First-principles data

| Formula | System | Method | Remark | Result |
|---|---|---|---|---|
| isolated HfO$_{2}$(010) slab of 6 cation layers cleaved from the bulk polar orthorhombic Pmn21 phase | orientation given in the axes of a 3.4 × 5.1 × 3.8 Å cell, both faces clean | r2SCAN+rVV10 | not checked against measurements | surface stress along the cell's 5.09 Å edge (positive if tensile) 2.32 N/m; surface stress perpendicular to the cell's 5.09 Å edge (positive if tensile) 2.86 N/m; magnitude of the shear surface stress along the cell's 5.09 Å edge 2.50 N/m |
| amorphous SiO2 with 4.1 OH per nm² | reaction [CHO2]* + Ru(EtCp)2 → EtCp* + [CHO2]Ru(EtCp) (Ru(EtCp)2 = bis(ethylcyclopentadienyl)ruthenium) at a full inhibitor layer of HCOOH (bound by HCOOH + OH* → CHO2* + H2O; 4.1 per nm²), 1.45 nm² cell | HSE06-D3(BJ)//r2SCAN+rVV10 | not checked against measurements; one patch of a glass that a learned potential made; the slab has a lower form | reaction energy (from the separated reactants to the adsorbed products) 1.62 eV; reaction energy (from the separated reactants to the separated products) 2.54 eV |
| Y-doped wurtzite Al$_{0.67}$Sc$_{0.33}$N with Y on 16.7% of cation sites | (0001) film, in-plane biaxial strain -1%, a single quasi-random Al$_{24}$Sc$_{16}$Y$_{8}$N$_{48}$ configuration | r2SCAN+rVV10 | - | density 3.806 g/cm³; effective polar phonon frequency (perpendicular to c) 562 cm-1; effective polar phonon frequency (along c) 436 cm-1 |
| bare Rh(111) slab | Cl atom (bonded to 3 Rh of the surface) of reacted SiMe2Cl2 (split into C2H6ClSi (on Rh) and Cl (on Rh)), at a coverage of 1.01/nm² | r2SCAN ΔSCF on r2SCAN+rVV10 geometries | its lab check passed, but had no case like this; other products may be lower | core-level Cl 2p3/2 binding energy (from the Fermi level, calibrated to one measured line) 198.65 eV |
| hydroxylated alpha-phase Al$_{2}$O$_{3}$ (0001) with 15.3 × 10¹⁴ bridging OH groups per cm² | Ti atom (in Cl2Ti; bonded to 2 Cl, and to 3 O of the surface) of the adsorbed product of the step O-H* + O-TiCl3* → (O)2TiCl2* + HCl (earlier: TiCl4 binds at O-H and loses Cl as HCl), at a coverage of 0.73/nm² | HSE06 ΔSCF on r2SCAN+rVV10 geometries | not checked against measurements; the product may have lower forms; less sure, as electrons probably drifted into a level that the hole pulls down; less sure for a transition metal in a compound | core-level Ti 2p3/2 binding-energy shift (relative to Ti bonded to 4 Cl in gaseous TiCl4) -3.30 eV |
| formation of SiI* and dmap* from SiIOCH(CH$_{2}$N(CH$_{3}$)$_{2}$)(CH$_{3}$)* on the Ni-terminated (100) facet of δ-Ni$_{2}$Si (indexed with b < a < c) | dmap: 1-dimethylamino-2-propoxide | harmonic transition-state theory on RPBE//rev-vdW-DF2 | a bond is so stretched that an adsorbate may be little more than its pieces; further bonds break past the saddle | log10 of the backward rate constant in s⁻¹ (300 °C, per site at unit coverages) 6.0 |
| bare W(110) slab | O atom (in C5MoO5; bonded to C, and to W of the surface; one of 2 alike) of reacted Mo(CO)6 (split into C5MoO5 (on W) and CO (on W)), at a coverage of 0.88/nm² | r2SCAN ΔSCF on r2SCAN+rVV10 geometries | its lab check passed, but had no case like this; other products may be lower | core-level O 1s binding energy (from the Fermi level, calibrated to one measured line) 530.59 eV |
| dissociative ionization of gas-phase ReO(NH$_{2}$) by electron impact to give Re(NH$_{2}$)⁺ + O + 2e⁻ | - | r2SCAN-D4//ωB97X-D3(BJ) | not checked against measurements | thermochemical threshold energy at 0 K 14.14 eV |
| amorphous Si$_{28}$B$_{24}$N$_{54}$C$_{8}$H$_{10}$ cell representing SiBCN with 8 at.% H | one NH3 molecule, most stable location in one simulation box, center-to-nearest-atom distance in undisturbed glass: 1.88 Å, shortest contact: N···B 1.57 Å | r2SCAN on r2SCAN+rVV10 geometries | not checked against measurements; the glass is a bond-switching model; for the intact gas, which may also react with the glass | solution energy (from the free gas, negative if bound) -0.93 eV |
| 4H-SiC | substitutional Na impurity at the C site (Na$_{C}$), 4H phase, 1×10²⁰ cm⁻³ of off-center Na_C(h) in the +3 charge state, akin to a vacancy-interstitial complex, without electron-phonon scattering | HSE06 (partly with r2SCAN force constants) + T-matrix and Boltzmann transport | the same calculation in r2SCAN missed its lab check on dopants that give free carriers; the defect's scattering is probably a little low; from a small supercell, whose images affect the defect strongly | mean phonon-defect scattering rate from the force-constant change alone (2 THz) 3.8 ns⁻¹; mean phonon-defect scattering rate from the force-constant change alone (3 THz) 360 ns⁻¹; mean phonon-defect scattering rate from the force-constant change alone (4 THz) 140 ns⁻¹; mean phonon-defect scattering rate from the force-constant change alone (6 THz) 60 ns⁻¹; mean phonon-defect scattering rate from the force-constant change alone (8 THz) 150 ns⁻¹; mean phonon-defect scattering rate from the force-constant change alone (12 THz) 150 ns⁻¹ |
| He–Na pair (neutral atoms, isolated) | classical trajectories on the repulsive branch of the lowest potential curve found, at the stated c.m. energy | scalar-relativistic LDA | not checked against measurements | momentum-transfer cross section (at 100 eV) 0.953 Å²; momentum-transfer cross section (at 300 eV) 0.353 Å²; momentum-transfer cross section (at 1000 eV) 0.111 Å²; momentum-transfer cross section (at 3000 eV) 0.0312 Å² |
| Σ39 (752)[-111] symmetric tilt grain boundary in bcc Mo | - | r²SCAN | - | shortest Mo-Mo distance 2.42 Å |
| T-phase (P42/nmc) ZrO$_{2}$ (110) film with 6 layers of metal ions and vacuum on both sides | hkl for a 3.6 × 3.6 × 5.2 Å cell, 1×2 in-plane cell, bare, symmetry enforced | r2SCAN+rVV10 | not checked against measurements; keeps its phase only while its symmetry is held | effective coordination number in cation layer 1 (counted from the surface, mean of both faces) 5.3; effective coordination number in cation layer 2 (counted from the surface, mean of both faces) 6.2; effective coordination number in cation layer 3 (counted from the surface, mean of both faces) 6.8 |
| amorphous multicomponent oxide with In, Ga and Zn cations in a mole ratio of 1:3:6 | O atom (bonded to 2 Ga and 1 Zn; 3.29 Å from the defect) at interstitial H (charge +1; as a hydroxyl; nearest metals Ga at 2.4 Å, Zn at 2.6 Å, Zn at 2.7 Å, Zn at 2.8 Å and Ga at 3.2 Å) | LAK on r2SCAN geometries | such values missed their lab check; a learned potential made the glass | quadrupole coupling C_Q of ¹⁷O 4.59 MHz |
| aq. HO$_{2}$⁻ oxidation of Si(SiH$_{3}$)(OH)$_{2}$-SiH$_{3}$ (Si-Si bond, Si cluster model) | 1 M etchant, +3 explicit H2O, multi-step oxidation | PBE0-D3(BJ)/SMD//B3LYP-D4 | this method missed its lab check; the change with temperature is unreliable | log10 of the Eyring rate per bond in s⁻¹ (80 °C, 1 mol/L of etchant) 6.9 |
| WO$_{2}$(O$_{2}$)(OH)⁻ (aq) | roughly trigonal bipyramidal, singlet, ligand bound by 2 O; ligand, in any protonation state: peroxide | ωB97M-V/SMD//B3LYP-D4 with no outer waters | - | lowest Wiberg bond order from W to the ligand's O 0.57; highest Wiberg bond order from W to the ligand's O 0.72; Wiberg bond order from W to oxo 1.55; Wiberg bond order from W to hydroxide 0.78 |